Computed values

At the transition-state theory on rev-vdW-DF2//r2SCAN+rVV10 level, GaCl3 adsorbed on non-crystalline SiO2 with 4.1 surface OH groups per square nanometer (1.45 nm² surface unit cell, gas-phase pressure of 10 Pa) (remark: not checked against measurements; one patch of a glass that a learned potential made; the slab has a lower form) shows a lg θ_eq for molecular adsorption at 250 °C, with no reactions considered of -2.6. At the transition-state theory on optB88-vdW//r2SCAN+rVV10 level, Mo(CO)6 adsorbed on a full inhibitor layer of methanethiol (bound by MeSH + OH* → CH3S* + H2O; 4.5 per nm²) on non-crystalline Al2O3 with 7.2 surface OH groups per square nanometer (1.11 nm² surface unit cell, gas-phase pressure of 10 Pa) (remark: not checked against measurements; one patch of a glass that a learned potential made; the slab has a lower form; with estimated vibrations) shows a lg θ_eq for molecular adsorption at 250 °C, with no reactions considered of -5.5. According to transition-state theory on r2SCAN+rVV10, bis(ethylcyclopentadienyl)ruthenium adsorbed on a full inhibitor layer of aniline (bound by aniline → C6H6N* + ½ H2; 4.5 per nm²), less one molecule per cell, on clean TiN(100) surface (1.78 nm² surface unit cell, gas-phase pressure of 10 Pa) (remark: not checked against measurements; its electronic state is in doubt; with estimated vibrations) has a lg θ_eq for molecular adsorption at 250 °C, with no reactions considered of -7.0. According to transition-state theory on r2SCAN+rVV10, diethylzinc adsorbed on a full inhibitor layer of (dimethylamino)trimethylsilane (bound by SiMe3(NMe2) → SiC5H14N* + ½ H2; 2.0 per nm²), less one molecule per cell, on bare molybdenum(110) (1.54 nm² surface unit cell, gas-phase pressure of 10 Pa) (remark: not checked against measurements; with estimated vibrations) has a lg θ_eq for molecular adsorption at 250 °C, with no reactions considered of 0.0. At the transition-state theory on optB88-vdW//r2SCAN+rVV10 level, RuO4 adsorbed on a full inhibitor layer of methanesulfonic acid (bound by MeSO3H → CH3SO3* + ½ H2; 5.7 per nm²), less one molecule per cell, on bare ruthenium(0001) (1.57 nm² surface unit cell, gas-phase pressure of 10 Pa) (remark: not checked against measurements; its electronic state is in doubt; with estimated vibrations) shows a lg θ_eq for molecular adsorption at 250 °C, with no reactions considered of 0.0. At the transition-state theory on ωB97M-V//r2SCAN+rVV10 level, butanethiol adsorbed on β-Si3N4(0001) with a mixed termination of Si-H at 6.0 nm⁻² and NH at 6.0 nm⁻² (1.50 nm² surface unit cell, gas-phase pressure of 10 Pa) (remark: not checked against measurements) shows a lg θ_eq for molecular adsorption at 250 °C, with no reactions considered of -7.3. According to transition-state theory on r2SCAN+rVV10, tricarbonyl(2,3-dimethylbutadiene)ruthenium adsorbed on wurtzite CoO(0001) with 5.7 bridging OH per nm² (a model of native cobalt oxide) (1.40 nm² surface unit cell, gas-phase pressure of 10 Pa) (remark: not checked against measurements) has a lg θ_eq for molecular adsorption at 250 °C, with no reactions considered of -7.1. At the transition-state theory on r2SCAN+rVV10 level, MoOF4 adsorbed on a full inhibitor layer of aniline (bound by aniline → C6H6N* + ½ H2; 2.0 per nm²), less one molecule per cell, on bare tungsten(110) (1.48 nm² surface unit cell, gas-phase pressure of 10 Pa) (remark: not checked against measurements; with estimated vibrations) shows a lg θ_eq for molecular adsorption at 400 °C, with no reactions considered of 0.0. According to transition-state theory on ωB97M-V//r2SCAN+rVV10, tetrakis(dimethylamido)titanium adsorbed on non-crystalline HfO2 with 6.7 surface OH groups per square nanometer (1.19 nm² surface unit cell, gas-phase pressure of 10 Pa) (remark: not checked against measurements; includes a rearrangement of the surface; one patch of a glass that a learned potential made) has a lg θ_eq for molecular adsorption at 250 °C, with no reactions considered of -2.9. According to transition-state theory on rev-vdW-DF2//r2SCAN+rVV10, hexamethyldisilazane adsorbed on bare Cu(111) (0.88 nm² cell, gas at 10 Pa) (remark: this method missed its lab check on desorption; crowded by its periodic images) has a lg θ_eq for molecular adsorption at 250 °C, with no reactions considered of -6.3. At the transition-state theory on HSE06-D3(BJ)//r2SCAN+rVV10 level, tetrakis(ethylmethylamido)hafnium adsorbed on Si(100)-(2×1) with two H per dimer, one on each dimer atom (1.18 nm² surface unit cell, gas-phase pressure of 10 Pa) (remark: not checked against measurements) shows a lg θ_eq for molecular adsorption at 250 °C, with no reactions considered of -7.3.